Calculated properties

We ran r2SCAN on zinc-blende MgSe (space group F-43m) and found that its net magnetic moment μ is 0.00 μ_B/atom. When Al1 Ba1 K1 O3 (space group Cc, no. 9) is calculated with r2SCAN, the net magnetic moment μ is 0.00 μ_B/atom. When Ge2 Ta1 V1 (space group R3, no. 146) is calculated with r2SCAN, the net magnetic moment μ is 0.00 μ_B/atom. When Mg3MnScN4 (space group P2/m) is calculated with r2SCAN, the net magnetic moment μ is 0.00 μ_B/atom. We ran r2SCAN on Be1 Ge1 Sr1 (space group P63/mmc, no. 194) and found that its net magnetic moment μ is 0.00 μ_B/atom. We ran r2SCAN+rVV10 on Cr2IrSe5 (space group C2/c) and found that its net magnetic moment μ is 0.00 μ_B/atom. We ran r2SCAN on α-SrBr2 and found that its net magnetic moment μ is 0.00 μ_B/atom. When Ge1 Se4 Si1 (space group P21, no. 4) is calculated with r2SCAN+rVV10, the net magnetic moment μ is 0.00 μ_B/atom. We ran r2SCAN on CaZnUO5 (space group P21/c) and found that its net magnetic moment μ is 0.00 μ_B/atom. When Rh1 Si3 (space group Cmce, no. 64) is calculated with r2SCAN, the net magnetic moment μ is 0.00 μ_B/atom. We ran r2SCAN+U on Cu3 Ni1 O4 (space group P4/mmm, no. 123) and found that its net magnetic moment μ is 0.00 μ_B/atom. We ran r2SCAN+rVV10 on Mn1 Ru2 Se5 (space group Pmn21, no. 31) and found that its net magnetic moment μ is 0.00 μ_B/atom. When Ti3MnC4 (space group Cmmm) is calculated with r2SCAN, the net magnetic moment μ is 0.00 μ_B/atom. When Li1 N3 Si2 (space group Cmc21, no. 36) is calculated with PBE0, the net magnetic moment μ is 0.00 μ_B/atom. When CaMo6S8 (space group R-3) is calculated with r2SCAN, the net magnetic moment μ is 0.00 μ_B/atom. We ran HSE06 on La4 N10 Ti4 Y1 (space group I4/mmm, no. 139) and found that its net magnetic moment μ is 0.00 μ_B/atom.